{"formula": "Pb2La4Ca2ON", "sg": "I4/mmm, No. 139", "case": "at the lattice parameters of Ca2La4Sn2ON", "xc": "GGA-PBEsol", "DOS within ~0.2 eV of EF [states/eV per atom]": 0.648}